Relaxed structures from a DFT study of interstitial H near the interface of HfO2 on Ga-terminated GaAs(001)

They can include metastable forms and reference structures, such as a clean host or a free molecule. Learned potentials proposed many of the starting structures, and made any amorphous part.

A periodic cell (As80Ga96H5Hf76O174, charge -1), relaxed in HSE06:
431
Lattice="11.3358 11.3358 0 -11.3358 11.3358 0 0.2078 -0.655 27.7449" pbc="T T T"
Ga 5.503 8.331 0.231
Ga -8.015 10.798 0.199
Ga 3.347 10.863 0.203
Ga -3.137 11.239 0.178
Ga 8.313 11.685 0.234
Ga -5.959 8.195 0.274
Ga -5.322 14.137 0.29
Ga -0.249 3.032 0.368
Ga 2.505 5.527 0.435
Ga 5.915 14 0.442
Ga -0.38 14.33 0.375
Ga 2.459 16.826 0.474
Ga 0.413 8.142 0.573
Ga 0.405 19.49 0.597
Ga -2.627 5.55 0.755
Ga -2.676 16.922 0.788
As 7.19 9.771 1.538
As -6.864 12.608 1.523
As -4.185 9.517 1.633
As 4.194 6.893 1.738
As -1.582 12.614 1.655
As 4.334 12.61 1.663
As -9.683 9.82 1.796
As 1.648 9.828 1.763
As 9.943 12.697 1.752
As 4.147 18.113 1.814
As 1.388 4.023 1.891
As 1.268 15.34 1.895
As 7.163 15.469 1.937
As -1.189 6.993 2.016
As -4.231 15.537 1.968
As -1.218 18.369 2.02
Ga -5.512 11.119 3.015
Ga 0.024 11.246 3.028
Ga -11.217 11.24 3.103
Ga 5.792 11.165 3.073
Ga -8.313 13.932 3.073
Ga 2.893 8.343 3.238
Ga -2.768 8.381 3.247
Ga 8.582 8.522 3.179
Ga -2.807 14.019 3.247
Ga 2.877 13.966 3.151
Ga 5.679 16.869 3.25
Ga -2.742 2.703 3.289
Ga 5.668 5.637 3.253
Ga 2.89 19.648 3.259
Ga 0.131 5.505 3.383
Ga 0.075 16.857 3.398
As -4.189 6.934 4.638
As 7.157 7.048 4.595
As -6.971 9.784 4.551
As -1.319 9.837 4.576
As 4.353 9.796 4.568
As -9.791 12.614 4.554
As -4.206 12.555 4.589
As 1.44 12.58 4.559
As 7.154 12.578 4.602
As -7.031 15.444 4.59
As 4.281 15.405 4.612
As -1.298 21.209 4.6
As -1.344 4.103 4.718
As 1.542 6.956 4.723
As -1.4 15.426 4.691
As 1.515 18.281 4.736
Ga 0.136 2.675 6.027
Ga -5.586 8.39 6.018
Ga 0.068 8.406 6.032
Ga 5.747 8.42 6.036
Ga -8.409 11.173 5.989
Ga -2.737 11.221 6.021
Ga 2.888 11.18 5.985
Ga 8.607 11.238 6.044
Ga -5.585 14.03 5.992
Ga 0.078 14.013 6.029
Ga 5.743 14.014 6.011
Ga -2.811 16.903 6.034
Ga 0.064 19.742 6.049
Ga -2.791 5.528 6.08
Ga 2.953 5.518 6.082
Ga 2.94 16.849 6.086
As -1.353 6.977 7.435
As -4.164 9.801 7.423
As 7.172 9.821 7.44
As -6.997 12.615 7.404
As 4.318 12.603 7.404
As 1.495 15.425 7.441
As -1.368 18.312 7.432
As -1.302 1.301 7.471
As -4.195 4.098 7.488
As 1.515 4.103 7.453
As -6.978 6.965 7.469
As 4.362 6.975 7.473
As -9.831 9.798 7.472
As 1.492 9.795 7.476
As -1.329 12.623 7.472
As -4.193 15.459 7.467
Ga 2.969 2.708 8.835
Ga 0.073 5.536 8.815
Ga -2.772 8.389 8.843
Ga 8.557 8.389 8.848
Ga -5.575 11.225 8.836
Ga 5.747 11.231 8.847
Ga 2.955 14.041 8.831
Ga 0.067 16.866 8.805
Ga 0.085 -0.123 8.905
Ga -2.728 2.706 8.899
Ga -5.582 5.559 8.911
Ga 5.759 5.566 8.909
Ga -8.411 8.37 8.892
Ga 2.917 8.374 8.896
Ga 0.076 11.215 8.91
Ga -2.737 14.049 8.887
As 1.494 18.22 10.241
As 1.572 1.314 10.256
As 4.333 4.13 10.296
As -1.32 4.171 10.294
As 1.488 6.895 10.257
As -4.164 7.012 10.305
As 7.172 7.011 10.318
As -6.965 9.817 10.282
As -1.407 9.8 10.284
As 4.362 9.82 10.288
As 9.931 9.802 10.276
As -4.165 12.613 10.29
As 7.163 12.619 10.293
As 1.567 12.65 10.262
As -1.315 15.496 10.29
As 4.326 15.454 10.293
Ga 0.204 2.779 11.629
Ga 0.004 8.304 11.589
Ga 0.21 14.118 11.646
Ga 0.017 19.637 11.561
Ga 2.893 5.508 11.739
Ga -2.739 5.61 11.708
Ga -8.361 11.253 11.697
Ga 2.975 11.262 11.707
Ga -5.562 14.053 11.689
Ga 5.77 14.059 11.704
Ga 2.889 16.831 11.736
Ga -2.726 16.935 11.704
Ga -5.558 8.445 11.754
Ga 5.769 8.45 11.757
Ga -2.849 11.153 11.787
Ga 8.477 11.153 11.772
As -1.249 1.33 12.888
As -9.827 9.684 12.851
As 1.51 9.694 12.863
As -1.235 12.663 12.907
As -6.997 6.973 13.04
As -4.17 4.222 13.12
As 4.334 6.99 13.064
As -4.154 15.532 13.109
As 1.517 4.098 13.248
As -1.392 7.009 13.181
As -6.951 12.693 13.174
As 4.383 12.695 13.191
As -1.355 18.335 13.157
As 7.059 9.802 13.35
As 1.52 15.44 13.272
As -4.266 9.788 13.361
Ga -0.148 10.878 14.096
Ga 11.173 10.872 14.059
Ga -2.73 2.638 14.237
Ga -2.722 13.958 14.259
Ga 2.765 8.277 14.399
Ga 2.799 19.621 14.377
Ga 5.584 5.461 14.47
Ga 0.264 5.819 14.486
Ga 5.575 16.825 14.509
Ga 0.284 17.176 14.523
Ga 3.264 2.98 14.639
Ga -2.631 8.495 14.748
Ga 8.718 8.495 14.663
Ga -5.316 11.66 14.694
Ga 6.004 11.654 14.729
Ga 3.274 14.323 14.665
O 9.823 9.947 14.943
O -3.727 12.589 14.922
O 7.566 12.635 14.912
O -1.5 9.946 14.972
O 1.599 6.991 15.062
O 1.672 18.299 15.084
O 4.28 4.392 15.298
O 4.298 15.724 15.338
H -7.946 9.263 15.422
H 3.305 9.292 15.465
O -10.767 11.216 15.721
O 0.603 11.197 15.758
O -2.271 2.983 16.022
O -2.286 14.307 16.05
O 5.972 6.03 16.182
O -5.4 6.105 16.214
O 3.139 13.323 16.164
O -8.216 13.372 16.169
O -0.2 5.412 16.254
O 8.26 7.761 16.327
O -0.255 16.783 16.273
O -3.134 7.812 16.421
O -0.474 8.089 16.519
O 5.857 12.12 16.541
O -5.499 12.183 16.486
O -0.388 19.467 16.485
O 5.499 9.031 16.733
O -5.837 9.131 16.887
Hf 10.492 10.186 16.948
Hf -0.832 10.182 16.97
Hf -9.666 12.249 17.018
Hf -3.491 12.787 17.03
Hf 7.857 12.806 17.005
Hf 1.354 6.963 17.135
O 3.426 7.213 17.073
Hf 1.698 12.247 17.066
O 0.788 14.101 17.147
Hf 1.452 18.373 17.145
O 0.772 2.752 17.16
O -7.996 11.122 17.163
O -2.548 11.148 17.214
O 8.78 11.146 17.196
O 3.507 18.618 17.212
Hf -0.922 3.82 17.292
Hf 4.231 5.231 17.255
O 3.381 11.105 17.318
Hf -0.916 15.152 17.291
Hf 4.241 16.609 17.291
Hf 6.46 7.54 17.438
O 2.208 5.118 17.639
Hf -4.951 7.582 17.551
O 2.21 16.492 17.636
O 1.663 8.958 17.747
Hf 3.761 9.192 17.726
O 1.719 20.333 17.81
Hf -7.53 9.355 17.94
Hf -1.571 18.651 17.862
Hf -1.633 7.353 17.951
Hf -6.772 12.706 17.971
Hf 4.591 12.776 18.014
O 0.06 0.266 18.182
O 0.054 11.622 18.202
O -2.076 5.319 18.304
O -7.242 14.805 18.271
O 4.069 14.828 18.285
O -2.064 16.648 18.3
O -2.117 2.33 18.533
O 6.611 13.426 18.576
O -2.158 13.675 18.567
O 5.325 6.142 18.675
O -4.775 13.285 18.652
O -1.026 20.482 18.732
O -5.99 6.058 18.76
O -1.019 9.173 18.761
O 0.229 18.28 18.847
Hf 1.984 3.534 18.862
O 0.191 6.926 18.885
O 7.94 7.811 18.857
O -8.829 12.851 18.949
Hf 1.982 14.915 18.878
O -3.436 7.824 18.959
O 2.465 12.906 18.981
O -0.063 3.887 19.188
O -6.428 11.134 19.184
O -0.068 15.208 19.199
O 4.966 8.568 19.291
O -6.303 8.439 19.411
O 4.951 11.559 19.501
Hf 0.917 9.002 19.664
Hf 0.886 20.284 19.681
Hf -0.748 1.129 19.826
Hf -0.736 12.485 19.862
O 2.535 7.358 20.012
O 2.724 10.114 20.048
O -8.614 10.059 20.058
O 2.544 18.675 20.116
Hf -1.712 4.716 20.196
Hf -1.707 16.066 20.195
Hf -3.673 13.474 20.319
Hf 7.663 13.479 20.296
O 8.822 11.796 20.394
Hf 4.503 6.824 20.518
O -2.499 11.815 20.457
O 2.272 4.604 20.562
Hf -6.808 6.749 20.604
O 2.297 15.946 20.609
O 0.221 10.766 20.666
O 0.233 22.076 20.667
Hf 7.95 8.101 20.8
Hf -6.456 9.969 20.838
Hf 4.861 10.055 20.781
O -3.626 15.485 20.802
O -3.608 4.126 20.869
Hf -3.409 8.054 20.907
O 0.806 1.879 21.014
O -1.597 2.744 21.049
O -2.069 6.539 21.121
Hf -9.045 11.757 21.144
Hf 2.322 11.805 21.146
O 0.792 13.236 21.07
O -1.609 14.117 21.092
O -2.078 17.894 21.088
O 5.017 4.843 21.244
O 6.783 9.735 21.23
O 6.454 6.877 21.281
O -4.556 9.707 21.32
O 5.051 16.091 21.349
Hf 1.428 6.404 21.448
O -4.879 6.799 21.402
O -0.187 5.08 21.538
O 0.481 8.213 21.496
O 0.437 19.507 21.533
O -2.087 9.414 21.649
O 9.26 9.416 21.616
O -0.182 16.456 21.554
Hf 1.472 17.736 21.554
O -7.819 13.55 21.672
O -4.608 12.503 21.809
O 6.796 12.55 21.831
O 3.491 13.529 21.754
O 4.389 8.377 21.942
O -6.911 8.347 22.03
O -7.206 11.277 22.133
Hf 3.414 4.103 22.204
O 4.14 11.256 22.212
Hf -3.26 10.97 22.305
Hf 8.076 10.98 22.257
Hf 3.409 15.418 22.273
Hf -0.061 3.12 22.43
O 3.206 6.255 22.387
Hf -4.661 16.388 22.363
Hf -4.639 4.964 22.484
Hf -0.077 14.491 22.467
O 3.249 17.562 22.482
Hf -0.254 9.876 22.618
Hf -0.263 21.203 22.633
O 1.618 10.785 22.745
O -9.716 10.758 22.77
Hf -1.293 6.284 23.115
Hf -1.3 17.693 23.085
O 1.655 3.866 23.189
O -1.437 11.542 23.165
O 9.906 11.524 23.153
O 1.629 15.249 23.243
Hf -6.616 12.827 23.336
O -3.359 17.656 23.315
O -3.348 6.276 23.393
Hf 4.677 12.801 23.435
O -4.954 14.525 23.434
O -1.437 4.199 23.516
O 0.705 6.41 23.483
O 6.336 14.399 23.614
O -1.42 15.631 23.561
O 0.682 17.805 23.567
O -1.168 8.303 23.714
O -1.253 19.687 23.729
Hf 4.129 7.689 23.832
O 0.341 1.974 24.014
O 5.538 5.706 23.999
Hf -7.105 7.69 23.962
O 0.313 13.338 24.041
O -5.758 5.652 24.088
O -3.641 10.232 24.098
O 7.607 10.318 24.055
O 3.925 3.443 24.159
O 3.886 14.752 24.223
O 6.02 8.046 24.546
O 2.256 8.323 24.5
O -6.958 9.835 24.481
O 4.323 9.781 24.461
O -8.317 12.466 24.476
O 2.955 12.465 24.537
O 2.339 19.653 24.586
O 0.173 10.266 24.75
Hf -8.88 10.404 24.722
Hf 2.387 10.4 24.703
O -5.342 12.19 24.748
O -5.274 8.009 24.782
O 0.156 21.546 24.776
O 5.865 12.059 24.882
Hf -0.765 0.697 25.141
Hf 1.942 2.919 25.053
Hf 1.899 14.265 25.101
O 3.315 6.189 25.207
Hf -0.821 12.065 25.154
Hf -4.213 13.876 25.2
O -2.198 2.117 25.301
O -1.614 6.206 25.264
Hf 7.378 6.605 25.257
Hf 6.154 9.892 25.297
O -2.223 13.541 25.279
Hf 7.132 13.687 25.342
O 3.379 17.487 25.286
O -1.716 17.687 25.293
Hf -3.903 6.525 25.369
Hf 1.363 6.571 25.39
Hf -5.098 9.992 25.388
Hf 1.437 17.934 25.444
O -3.535 4.364 25.53
O 0.635 4.55 25.54
O -3.57 15.832 25.475
Hf -1.445 4.19 25.55
Hf 4.712 4.778 25.642
Hf -1.367 8.804 25.61
Hf -1.469 15.653 25.586
O 0.605 15.937 25.601
Hf -1.417 20.119 25.638
Hf 4.756 16.026 25.713
O 7.977 8.404 26.105
O -3.162 8.238 26.199
O 0.516 1.798 26.44
O -1.674 10.644 26.496
O 9.588 10.665 26.477
O 0.472 13.139 26.463
O -5.661 14.499 26.527
O 3.082 3.904 26.617
O 0.132 7.921 26.551
O 2.452 10.627 26.624
O -8.896 10.687 26.631
O 0.11 19.257 26.576
O 5.845 6.286 26.667
O 5.734 14.386 26.661
O 3.083 15.202 26.67
O -5.446 6.129 26.762
O -4.475 10.864 27.046
O -6.571 8.965 27.211
O 5.074 9.281 27.189
O 7.306 12.24 27.224
H -3.765 13.095 27.239
H -3.057 5.896 27.477
O 1.751 6.274 27.503
H -3.107 17.26 27.496
O 1.761 17.62 27.549
O -1.281 3.704 27.573
O -1.341 15.076 27.579
